Simulation summary

- IrLi (P-6m2): DFT (PBEsol) D<sub>calc</sub> 12.59 g/cm^3, electronic density of states at the Fermi level N(E<sub>F</sub>) 0.55 per eV per atom
- F<sub>6</sub>NaRbSn (Pbcn): r2SCAN+rVV10 D<sub>calc</sub> 4.04 g/cm^3, decomposition energy ΔE<sub>d</sub> (compound minus competing phases) 5 meV per atom, atomization energy per atom 4.20 eV/atom
- CuK<sub>2</sub>P (Cmcm): r2SCAN meta-GGA D<sub>calc</sub> 2.76 g/cm^3, decomposition energy ΔE<sub>d</sub> (compound minus competing phases) -28 meV per atom, atomization energy per atom 2.68 eV/atom
- Cl<sub>6</sub>Cs<sub>2</sub>Th (Fm-3m): r2SCAN+rVV10 D<sub>calc</sub> 3.94 g/cm^3, decomposition energy ΔE<sub>d</sub> (compound minus competing phases) 17 meV per atom, atomization energy per atom 4.29 eV/atom
- Ag<sub>3</sub>BeI<sub>3</sub>Te (R3m): r2SCAN meta-GGA D<sub>calc</sub> 5.44 g/cm^3, decomposition energy ΔE<sub>d</sub> (compound minus competing phases) 79 meV per atom, atomization energy per atom 2.59 eV/atom
- Cu<sub>2</sub>Ge<sub>2</sub>Sc (I4/mmm): r2SCAN meta-GGA D<sub>calc</sub> 6.72 g/cm^3, decomposition energy ΔE<sub>d</sub> (compound minus competing phases) 47 meV per atom, electronic density of states at the Fermi level N(E<sub>F</sub>) 0.21 per eV per atom
- BC<sub>2</sub>N (R3m): r2SCAN meta-GGA D<sub>calc</sub> 3.48 g/cm^3, decomposition energy ΔE<sub>d</sub> (compound minus competing phases) 281 meV per atom, atomization energy per atom 6.96 eV/atom
- AlGeY (Cmcm): r2SCAN meta-GGA D<sub>calc</sub> 5.15 g/cm^3, decomposition energy ΔE<sub>d</sub> (compound minus competing phases) -29 meV per atom, atomization energy per atom 4.59 eV/atom, electronic density of states at the Fermi level N(E<sub>F</sub>) 0.26 per eV per atom
- Ag<sub>2</sub>Ba<sub>3</sub>Ge<sub>2</sub>Te (R-3m): DFT (PBEsol) D<sub>calc</sub> 6.06 g/cm^3, electronic density of states at the Fermi level N(E<sub>F</sub>) 0.83 per eV per atom
- silver monobromide (AgBr) (P4/nmm): vdW-DF-cx D<sub>calc</sub> 6.21 g/cm^3, decomposition energy ΔE<sub>d</sub> (compound minus competing phases) 48 meV per atom, electronic density of states at the Fermi level N(E<sub>F</sub>) 0.02 per eV per atom; vs experiment: AgBr (bromyrite, Fm-3m): density = 6.473 g/cm³ (298 K)
- Bi2Ti2PoS4 (P-6m2): r2SCAN+D4 D<sub>calc</sub> 6.44 g/cm^3, decomposition energy ΔE<sub>d</sub> (compound minus competing phases) 94 meV per atom, electronic density of states at the Fermi level N(E<sub>F</sub>) 0.45 per eV per atom
- FLi<sub>2</sub>Rh (R-3m): r2SCAN meta-GGA D<sub>calc</sub> 5.35 g/cm^3, decomposition energy ΔE<sub>d</sub> (compound minus competing phases) 58 meV per atom, electronic density of states at the Fermi level N(E<sub>F</sub>) 0.23 per eV per atom
- LiMoO<sub>2</sub> (P-1): r2SCAN meta-GGA D<sub>calc</sub> 6.09 g/cm^3, decomposition energy ΔE<sub>d</sub> (compound minus competing phases) -16 meV per atom, atomization energy per atom 5.32 eV/atom
- CsF<sub>3</sub>Ge (R3m): r2SCAN meta-GGA D<sub>calc</sub> 4.10 g/cm^3, decomposition energy ΔE<sub>d</sub> (compound minus competing phases) 98 meV per atom, atomization energy per atom 4.06 eV/atom
- Rb2KBiBr6 (rubidium potassium bismuth bromide) (Fm-3m): r2SCAN+rVV10 D<sub>calc</sub> 3.70 g/cm^3, decomposition energy ΔE<sub>d</sub> (compound minus competing phases) 77 meV per atom, atomization energy per atom 2.89 eV/atom
- SnWO4 (C2/c): r2SCAN meta-GGA D<sub>calc</sub> 6.82 g/cm^3, decomposition energy ΔE<sub>d</sub> (compound minus competing phases) 74 meV per atom, atomization energy per atom 5.71 eV/atom